DFT results

We ran r²SCAN on r²SCAN+rVV10 geometries on a surface Co atom (bonded to 9 Co, and to C and Mo of the adsorbate; 0.1 Å above the adsorbate-free surface's top heavy atom; one of 3 alike) beside the adsorbed product of the step Mo(CO)6 → Mo(CO)5* + CO* on adsorbate-free Co(0001) (surface concentration Γ = 1.19 nm⁻²) (remark: the product may have lower forms) and found that its Bader charge on Co in the ground state is 0.01 e, its final-state Bader charge of Co, including the core-hole charge is -0.09 e, its spin magnetic moment localised on the cobalt site in the ground state (GS) is 1.75 μ_B, its Co atomic spin moment (core-hole state) is 0.41 μ_B and its range of initial-state Co 2p3/2 core-level shifts among like atoms (max − min) is 0.08 eV.